monoclinic ZrO2 in P21/c, Ca on Zr's site next to interstitial H, in its lowest form at each charge by hybrid DFT (HSE06) (remark: the pair may not be bound; it may have changed its form; not checked against measurements) → change in defect formation energy at -2% biaxial strain in the (001) plane for charge state -3, with the Fermi level at the VBM 519 meV